| Formula | Space group | System | Method | Remark | Result |
|---|---|---|---|---|---|
| hexagonal GdInO<sub>3</sub> | - | point defect Hf<sub>Gd</sub> (site 2 of 2), 1 out of 6 | PBEsol+SOC | doubtful | net spin moment of the cell 34.41 μB; largest spin moment on one atom 6.732 μB; largest orbital moment on one atom, in size 0.033 μB |
| Ti<sub>2</sub>CoGa<sub>3</sub> | P6<sub>3</sub>/mmc, no. 194 | (10-10) slab, d<sub>slab</sub> = 8.7 Å | DFT (LDA) | doubtful: it includes the strain energy of another functional's geometry | surface energy 1.82 J/m² |